First-principles data

- Al1 Ga2 Ta2 (space group C2/c, no. 15): r2SCAN meta-GGA electrons per atom (filled shells, Ta 5d) 4.2, band centre from the Fermi level (filled shells, Ta 5d) -2.68 eV, electrons per atom (filled shells, Ga 4s) 0.9, band centre from the Fermi level (filled shells, Ga 4s) -8.02 eV, electrons per atom (filled shells, Ga 4p) 2.3, band centre from the Fermi level (filled shells, Ga 4p) -4.32 eV
- B4 Ta1 V2 (space group Immm, no. 71): r2SCAN meta-GGA quadrupole coupling size (V) 2.30 MHz, highest NQR line (V) 0.485 MHz
- O4 Rh1 Sb1 (space group Imma, no. 74): r2SCAN shifted to the HSE06 gap refractive index at long wavelengths 2.14, electronic permittivity 4.59, refractive index at 589 nm 2.22, birefringence at long wavelengths 0.101, birefringence at 589 nm 0.132, Abbe number 19
- CaYMo2O8 (space group I-4): r2SCAN+U elastic constant (C16) 28.8 GPa
- Nb3 O24 Y11 (space group P1, no. 1): r2SCAN meta-GGA bulk modulus 155 GPa
- K1 Nb3 O8 (space group Cmcm, no. 63): r2SCAN shifted to the HSE06 gap refractive index at 589 nm (along a) 2.01, refractive index at 589 nm (along b) 2.02, refractive index at 589 nm (along c) 2.10
- Cr1 Pd8 Pt2 (space group C2/m, no. 12): r2SCAN meta-GGA states at the Fermi level 1.40 per eV per atom
- Co2 Cu1 Sc3 (space group P4/mmm, no. 123): r2SCAN meta-GGA magnetisation 0.13 T, spin polarisation at Fermi level 9 %
- Ce1 Eu1 Li1 Se3 (space group Cmcm, no. 63): r2SCAN+rVV10 electron density of states mass 0.77 m_e, effective density of conduction states at 300 K 1.7e+19 per cm³, distance to the next conduction band of its spin 0.19 eV, distance to the conduction bottom of the other spin 0.19 eV, hole density of states mass 49 m_e, effective density of valence states at 300 K 8.7e+21 per cm³
- Au1 Rh2 Te4 (space group C2/m, no. 12): r2SCAN meta-GGA calculated band gap 0.00 eV
- ABW-type CsAlSiO4: HSE06 hybrid DFT calculated least direct gap 6.40 eV, calculated band gap with spin-orbit coupling 6.40 eV
- CaAu10Sn (space group Pmmm): r2SCAN meta-GGA interband ε2 (0.5 eV) 89, interband ε2 (0.75 eV) 67, interband ε2 (1 eV) 40, interband ε2 (1.25 eV) 30, interband ε2 (1.5 eV) 19, interband ε2 (2 eV) 11
- Cu6 Pd1 Zn2 (space group C2/m, no. 12): r2SCAN meta-GGA elastic constant (C11) 217 GPa, elastic constant (C12) 140 GPa, elastic constant (C13) 103 GPa, elastic constant (C22) 186 GPa, elastic constant (C23) 137 GPa, elastic constant (C33) 223 GPa
- shandite-type Rh3Pb2S2: r2SCAN meta-GGA interband ε2 (0.5 eV) 21, interband ε2 (0.75 eV) 18, interband ε2 (1 eV) 37, interband ε2 (1.25 eV) 38, interband ε2 (1.5 eV) 25, interband ε2 (2 eV) 14
- Cl5 Fe1 Na1 Tl1 (space group C2/c, no. 15): HSE06 hybrid DFT calculated least direct gap 2.69 eV, calculated band gap with spin-orbit coupling 2.68 eV
- Ga1 Mg3 Y3 Zn2 (space group P-62m, no. 189): r2SCAN meta-GGA states at the Fermi level 0.63 per eV per atom